Simulation summary

Calculations on a surface Zn atom (bonded to 3 O, and to O of the adsorbate; level with the adsorbate-free surface's top heavy atom; Zn-O 1.93 to 2.07 Å, Zn-adsorbate O 1.94 Å) beside reacted HCOOH (split into CHO2 (on Zn) and H (on O)) on clean wz-ZnO(10-10) surface (surface coverage 0.75 nm⁻²) with r²SCAN ΔSCF on r²SCAN+rVV10 geometries (remark: other products may be lower) yield a Zn 2p3/2 chemical shift referenced to the substrate's own Zn 2p3/2 line of 0.65 eV, a Zn 2p3/2 initial-state shift vs. the substrate line of 0.35 eV and a final-state (screening) contribution to the Zn 2p3/2 binding energy shift from the substrate line of 0.30 eV.